Formula  Symmetry  Method  Interband ε2 at 0.5 eV  Interband ε2 at 0.75 eV  Interband ε2 at 1 eV  Interband ε2 at 1.25 eV  Interband ε2 at 1.5 eV  Interband ε2 at 2 eV
Rh2CrAl  No. 225  r2SCAN meta-GGA  22  29  41  32  37  28
Au4AlSn  C2/m  r2SCAN meta-GGA  92  66  61  43  28  19